| crystal | case | theory | remark | length of the new Ge-O bond in the product [Å] |
|---|---|---|---|---|
| amorphous HfO2 with 6.7 OH per nm² | reaction O-H* + GeCl4 → O-GeCl3* + HCl, 1.19 nm² cell | r²SCAN+rVV10 | one patch of a glass that a learned potential made | 1.73 |